Calculated properties

compound & space group & case & functional & remark & net spin moment [Bohr magnetons per atom] \\
\hline
CoAu & P4/mmm & - & PBEsol & - & 0.9 \\
CrI2Cl & - & sheet & WC & - & 0.8 \\
Fe & - & film with its surfaces parallel to the (001) planes, about 10 Å thick, with Mn for the outermost Fe & PBEsol & - & 2.5 \\
SnCrTe₃ & - & freestanding sheet & PBE & - & 0.6 \\
BaSrTiRuO6 & P4mm & - & r2SCAN & - & 0.2 \\
(010)-oriented NaCoO₂ surface & Pmmn & 8.6 Å film & PBEsol & - & 0.2 \\
CdI2-type VTe₂ & - & - & r2SCAN+D3(BJ) & - & 0.4 \\
BaSr₃Mn₄O₁₂ & P-6m2 & - & PBE & not the ground state & 0.6 \\